First-principles data

| Compound | Symmetry | Method | Remark | Net magnetic moment [μB per atom] |
|---|---|---|---|---|
| monoclinic Zn3HgGe2S8 | C2 | r2SCAN | - | 0.00 |
| trigonal InRbP2Se6 | P312 | HSE06 | - | 0.00 |
| Ag2InAlTe4 | I-4 | r2SCAN+rVV10 | - | 0.00 |
| V3P | Pm-3n | r2SCAN | - | 0.00 |
| hexagonal ZnLiGe | P-6m2 | r2SCAN | - | 0.00 |
| LaOS | Cmce | r2SCAN | - | 0.00 |
| monoclinic CuLiS4 | P2/m | r2SCAN | - | 0.00 |
| monoclinic PbBa2O3 | Cm | r2SCAN | - | 0.00 |
| hexagonal CuLi2P | P6_3/mmc | r2SCAN+rVV10 | - | 0.00 |
| hexagonal Cd2BaAs2 | P6_3/mmc | r2SCAN+rVV10 | - | 0.00 |
| orthorhombic Zn2PBr | Pna2_1 | r2SCAN | - | 0.00 |
| cubic GaAg2Ho | Fm-3m | r2SCAN | 4f moments left out | 0.00 |
| tetragonal Cd2Nb3Li9 | P4/mmm | PBEsol | - | 0.00 |
| cubic Hg3PdBa4 | Im-3m | r2SCAN+rVV10 | - | 0.00 |
| Ti2ZnB2 | Cmmm | r2SCAN | - | 0.00 |
| LiScP2O7 | P21 | r2SCAN | - | 0.00 |
| tetragonal tetrathallium mercury hexaiodide | P4/mnc | r2SCAN+rVV10 | - | 0.00 |
| orthorhombic Pb2Cs3F7 | Pnma | r2SCAN | - | 0.00 |
| monoclinic OsP2O | P2_1/m | r2SCAN | - | 0.00 |
| tetragonal Al2CsOF5 | I-4m2 | HSE06 | - | 0.00 |
| rhombohedral SnSrN2 | R-3m | r2SCAN+rVV10 | - | 0.00 |
| rock-salt ZrC | Fm-3m | r2SCAN | - | 0.00 |
| rhombohedral BiTlRb2F6 | R3 | r2SCAN+rVV10 | - | 0.00 |
| trigonal Ti2CeO6 | P-31m | r2SCAN | - | 0.00 |